Crystal	Symmetry	System	Method	Work function [eV]
ScPdSi	-	film with its surfaces parallel to the (11-20) planes, approximately 11 Å thick, indexed in the unit cell of the ordered structure	HSE06 hybrid DFT	4.19
Mg4PdZn2(0001) surface	R-3m	7.2 Å thick film	DFT-LDA	3.63